Relaxed structures from a DFT study of these cases:
- an O vacancy with added H and OH near the interface of nitrided SiO2 on the polar faces of 4H-SiC
- an O vacancy near the interface of nitrided SiO2 on the polar faces of 4H-SiC

They can include metastable forms and reference structures, such as a clean host or a free molecule. Learned potentials proposed many of the starting structures, and made any amorphous part.

A periodic cell (C83H5N13O62Si122), relaxed in HSE06:
285
Lattice="11.0972 0 0 -0.4268 11.089 0 -0.4669 -0.38 26.8402" pbc="T T T"
C 7.987 0.7 0.561
C 2.03 2.06 0.729
C 3.286 7.291 0.703
C 0.203 7.942 0.692
C 10.129 2.937 0.819
C 6.334 6.516 0.763
N 5.005 1.376 0.948
C 1.214 5.058 0.884
N 8.372 8.786 0.909
N 5.404 9.566 0.891
N 10.543 10.969 0.918
N 7.094 3.607 0.992
N 4.193 4.283 0.995
N 9.246 5.822 1.028
N 2.449 10.248 0.962
Si 9.729 1.132 1.327
Si 5.024 7.854 1.304
Si 1.99 8.549 1.347
Si 10.044 9.286 1.312
Si 7.102 10.007 1.275
Si 1.576 0.323 1.377
Si 6.68 1.902 1.37
Si 3.759 2.588 1.384
Si 0.765 3.331 1.443
Si 2.945 5.516 1.443
Si 8.044 7.075 1.419
Si 4.137 10.757 1.384
Si 8.774 4.135 1.451
Si 5.841 4.777 1.454
Si -0.163 6.248 1.484
C 9.681 1.133 3.228
C 4.99 7.774 3.214
C 1.989 8.497 3.241
C 10.123 9.238 3.222
C 7.126 10.03 3.2
C 1.576 0.379 3.264
C 6.708 1.856 3.257
C 3.711 2.591 3.275
C 0.745 3.333 3.307
C 8.829 4.087 3.314
C 5.854 4.829 3.317
C 2.88 5.565 3.308
C -0.123 6.288 3.332
C 7.975 7.057 3.292
C 4.139 10.733 3.267
Si 6.274 0.14 3.891
Si 3.284 0.87 3.904
Si 0.297 1.604 3.896
Si 8.405 2.352 3.901
Si 5.425 3.09 3.91
Si 2.452 3.83 3.924
Si 10.545 4.56 3.933
Si 7.554 5.329 3.933
Si 4.581 6.064 3.917
Si 1.588 6.787 3.918
Si 9.686 7.539 3.915
Si 6.696 8.299 3.871
Si 3.706 9.006 3.876
Si 0.719 9.739 3.883
Si 8.835 10.486 3.856
C 6.272 0.139 5.789
C 3.286 0.874 5.795
C 0.296 1.608 5.785
C 8.409 2.351 5.791
C 5.429 3.094 5.796
C 2.445 3.835 5.805
C 10.546 4.569 5.809
C 7.554 5.326 5.81
C 4.577 6.064 5.8
C 1.585 6.792 5.804
C 9.684 7.539 5.798
C 6.691 8.285 5.776
C 3.707 9.005 5.78
C 0.723 9.737 5.779
C 8.832 10.48 5.76
Si 1.577 0.371 6.402
Si 9.686 1.11 6.397
Si 6.703 1.86 6.42
Si 3.725 2.601 6.415
Si 0.733 3.336 6.412
Si 8.83 4.085 6.409
Si 5.849 4.825 6.424
Si 2.873 5.564 6.418
Si -0.131 6.306 6.411
Si 7.974 7.052 6.419
Si 4.99 7.786 6.42
Si 2.004 8.515 6.424
Si 10.114 9.26 6.414
Si 7.125 10.001 6.41
Si 4.137 10.731 6.417
C 1.578 0.368 8.281
C 9.685 1.106 8.274
C 6.702 1.864 8.308
C 3.73 2.606 8.292
C 0.733 3.339 8.292
C 8.823 4.091 8.28
C 5.844 4.823 8.31
C 2.874 5.565 8.294
C -0.136 6.313 8.284
C 7.976 7.049 8.309
C 4.987 7.78 8.309
C 2.001 8.515 8.32
C 10.115 9.265 8.307
C 7.122 9.999 8.302
C 4.134 10.731 8.312
Si -0.122 -0.1 8.939
Si 7.983 0.633 8.936
Si 4.994 1.37 8.941
Si 2.032 2.081 8.887
Si 10.089 2.838 8.865
Si 7.126 3.594 8.934
Si 4.14 4.33 8.947
Si 1.159 5.099 8.887
Si 9.265 5.81 8.923
Si 6.267 6.549 8.94
Si 0.287 8.026 8.948
Si 8.408 8.776 8.935
Si 5.414 9.498 8.944
Si 3.282 7.282 8.953
Si 2.423 10.239 8.953
C 2.044 2.071 10.747
C 10.08 2.837 10.712
C 1.16 5.112 10.746
C -0.117 -0.087 10.846
C 7.984 0.639 10.833
C 4.99 1.372 10.836
C 7.133 3.599 10.826
C 9.269 5.809 10.816
C 6.27 6.548 10.834
C 8.409 8.785 10.825
C 5.406 9.487 10.841
C 4.142 4.335 10.854
C 3.271 7.274 10.857
C 0.273 8.024 10.854
C 2.414 10.234 10.86
Si 0.728 3.337 11.139
Si 6.699 1.877 11.448
Si 8.863 4.074 11.419
Si 7.989 7.051 11.419
Si 7.112 10.003 11.443
Si 1.585 0.402 11.505
Si 9.7 1.152 11.451
Si 3.702 2.608 11.462
Si 5.861 4.824 11.472
Si 2.837 5.546 11.485
Si -0.126 6.282 11.48
Si 4.976 7.753 11.484
Si 1.977 8.501 11.481
Si 10.112 9.287 11.472
Si 4.13 10.73 11.454
C 0.73 3.329 12.861
C 6.686 1.885 13.327
C 8.901 4.065 13.312
C 7.998 7.062 13.281
C 7.1 10.008 13.324
C 4.127 10.718 13.336
C 9.715 1.18 13.367
C 3.687 2.625 13.373
C 5.904 4.832 13.387
C 2.816 5.508 13.421
C -0.133 6.259 13.433
C 4.955 7.719 13.404
C 1.958 8.491 13.366
C 10.103 9.322 13.376
C 1.587 0.426 13.492
Si 6.252 0.156 13.931
Si 0.353 1.849 13.9
Si 8.408 2.384 13.943
Si 2.202 3.744 13.879
Si -0.383 4.388 13.878
Si 7.669 5.336 13.897
Si 9.674 7.591 13.944
Si 6.691 8.255 13.932
Si 3.674 8.989 13.92
Si 8.785 10.558 13.949
Si 3.333 0.898 14
Si 5.426 3.126 13.987
Si 4.545 5.955 14.045
Si 1.559 6.74 14.077
Si 0.708 9.752 14.061
C 0.729 3.316 15.174
H 6.709 8.229 15.409
O 7.964 5.447 15.517
O 3.473 8.945 15.543
O 3.646 1.006 15.619
O 8.514 2.394 15.574
O 8.536 10.658 15.573
N 6.242 0.303 15.669
O 4.541 5.635 15.683
N 9.5 7.779 15.659
N 5.449 3.08 15.76
N 0.724 9.436 15.807
N 1.623 6.805 15.858
H 7.861 2.899 16.063
Si 5.084 1.436 16.288
H 0.708 3.291 16.262
Si 2.118 8.449 16.284
Si 8.986 6.326 16.418
Si 7.195 10.807 16.517
Si 5.023 4.474 16.729
O 10.352 5.453 16.7
Si -0.63 8.786 16.688
H 6.958 9.475 17.072
Si 0.601 6.269 17.173
O 6.125 5.174 17.703
O 8.207 6.772 17.733
O 0.021 7.696 17.713
O 7.779 0.753 17.757
O 3.938 3.9 17.825
O 2.573 8.457 17.813
O 9.763 9.698 17.83
O 4.908 1.487 17.902
Si 6.88 6.339 18.529
O 1.149 5.666 18.6
Si 4.01 2.56 18.749
O 0.301 0.646 18.816
O 5.97 7.658 18.75
O 2.525 1.978 18.968
Si 10.016 10.485 19.216
Si 7.603 0.372 19.313
Si 2.46 8.852 19.359
O 2.089 10.422 19.413
O 6.019 10.32 19.465
Si 1.728 0.737 19.578
O 9.015 -0.214 19.79
Si 5.525 8.803 19.81
O 7.457 5.771 19.917
Si 0.678 6.376 20.022
O 3.931 8.733 20
O 7.423 1.752 20.125
O 10.141 6.205 20.124
O 1.414 7.838 20.079
O 4.634 2.773 20.216
O -0.379 9.826 20.56
Si 8.81 5.51 20.762
O 8.938 3.886 20.899
O 1.399 0.881 21.171
O 6.178 8.393 21.221
Si 7.917 2.706 21.348
O 1.19 5.666 21.391
Si 5.129 2.606 21.741
Si 0.2 10.689 21.831
O 6.543 3.383 21.896
O 5.45 1.074 22.179
O 8.556 6.149 22.214
O 7.608 10.384 22.159
O 8.623 1.812 22.499
Si 6.605 9.188 22.544
O 3.985 3.114 22.746
O 10.514 0.047 22.778
O 1.257 9.931 22.799
Si 8.956 0.31 23.002
Si 1.29 5.776 22.995
O 5.333 9.823 23.298
O 1.839 4.366 23.523
Si 7.731 6.602 23.505
O 2.33 6.918 23.459
O 7.345 8.156 23.496
Si 5.287 0.247 23.559
O 6.4 5.7 23.684
O -0.097 6.103 23.748
O 3.724 0.223 23.877
Si 3.186 3.658 24.028
Si 2.034 10.365 24.158
O 8.597 0.002 24.567
O 4.578 7.312 24.674
O 6.134 0.884 24.805
O 4.196 4.678 24.771
Si 5.288 5.862 24.833
O 8.643 6.508 24.814
Si 2.986 7.525 24.793
O 2.561 9.058 24.921
O 1.515 0.138 25.135
O 2.644 2.542 25.067
Si 10.132 6.038 25.111
O -0.048 2.159 25.23
O 8.283 2.356 25.365
Si 7.6 0.864 25.526
O 9.989 4.462 25.491
Si 1.43 1.657 25.692
Si 9.741 2.904 25.843
O 2.544 6.721 26.139
O -0.296 7.135 26.139
O 6.096 5.876 26.223
H 0.787 4.682 26.636
